DD-PBE0 on HSE06 geometries run on aluminium nitride, defect pair of a substitutional Ca impurity at the Al site and a substitutional Hf impurity at the Al site (CaAl–HfAl), charge +1, spin 1/2, about C1 symmetry, nucleus: Al with 4 N at 1.85 to 1.90 Å, 1.9 Å from the atom with the most spin, the lower in isotropic coupling's size of 2 such finished: quadrupole coupling eQVzz/h of ²⁷Al = 6.01 MHz, net spin on the atom (in its Voronoi cell) = -0.004 electrons